Simulation summary

## Ti3Co4Be7Si (space group R-3m), (10-14) surface
r²SCAN results
surface energy per unit area: 2.35 J/m2

## Fe7AlB6 (space group P-1)
r²SCAN results
ρ_calc: 6.52 g/cc
energy relative to competing phases: 5 meV per atom
cohesive energy of the solid: 5.52 eV/atom
total density of states (TDOS) at EF: 0.35 per eV per atom

## Zr3Sc2N6 (space group No. 12), (131) slab
r²SCAN results
surface energy per unit area: 1.24 J/m2

## orthorhombic lithium thioindate, neutral In vacancy
r²SCAN+rVV10 results
vacancy-induced Δμ_tot: 1 μB